Compound & Space group & Theory & Result \\
\hline
thallium cerium nickel selenide (TlCeNiSe₃) & P2₁/m, monoclinic & r²SCAN+rVV10 & total magnetic moment per atom 0.00 μB per atom \\
Cu2ZnSnTeSe3 & Cm & r²SCAN+rVV10 & bulk modulus B 64 GPa \\
KNaMnI4 & P21/m & r²SCAN+U+rVV10 & total magnetic moment per atom 0.00 μB per atom \\
tantalum iron boride (Ta₂Fe₆B) & I4/mmm, tetragonal & r²SCAN & maximum spin moment within an atomic sphere 1.95 μB; energy of the most stable non-altermagnetic spin configuration with respect to the most stable altermagnetic one -10 meV per magnetic atom \\